Computed values

## bare (111)-oriented iridium surface, ordered monolayer of the thiol C6H5F9S (R-SH → RS* + ½ H2, R = 1H,1H,2H,2H-perfluorohexyl), areal density 3.14 nm⁻², 2-molecule supercell
optB88-vdW on rev-vdW-DF2 geometries results
remark: not checked against measurements; noisy by about 0.05 eV
work function of the surface without the monolayer: 5.78 eV

## bare (111)-oriented platinum surface, ordered monolayer of the phosphonic acid C6H2F5O3P (R-PO(OH)2 → RPO3H* + ½ H2, R = pentafluorophenyl), areal density 3.75 nm⁻², 2-molecule supercell
BEEF-vdW on rev-vdW-DF2 geometries results
remark: not checked against measurements
work function of the surface without the monolayer: 5.92 eV

## bare (111)-oriented aluminum surface, ordered monolayer of the thiol C6H6S (R-SH → RS* + ½ H2, R = phenyl), areal density 3.63 nm⁻², 1-molecule supercell
optB88-vdW on rev-vdW-DF2 geometries results
remark: not checked against measurements; noisy by about 0.05 eV
work function of the surface without the monolayer: 4.23 eV

## bare Cu(110), ordered monolayer of the amine C6H7N (R-NH2 → RNH2*, R = phenyl), 3.19 molecules per nm², 2 per cell
optB88-vdW on rev-vdW-DF2 geometries results
remark: not checked against measurements; noisy by about 0.05 eV
work function of the surface without the monolayer: 4.76 eV

## bare (111)-oriented nickel surface, ordered monolayer of the thiol C11H22S (R-SH → RS* + ½ H2, R = undec-10-enyl), areal density 5.5 nm⁻², 2-molecule supercell
optB88-vdW on rev-vdW-DF2 geometries results
remark: not checked against measurements; noisy by about 0.05 eV
work function of the surface without the monolayer: 5.39 eV

## bare Ta(110), ordered monolayer of the carboxylic acid C7H6O2 (R-COOH → RCOO* + ½ H2, R = phenyl), 5.21 molecules per nm², 2 per cell
BEEF-vdW on rev-vdW-DF2 geometries results
remark: not checked against measurements
work function of the surface without the monolayer: 5.01 eV

## bare β-Mo2N(001), ordered monolayer of the thiol C18H38S (R-SH → RS* + ½ H2, R = octadecyl), 3.69 molecules per nm², 2 per cell
rev-vdW-DF2 results
remark: not checked against measurements; r2SCAN+rVV10's magnetism here may be an artefact
work function of the surface without the monolayer: 4.13 eV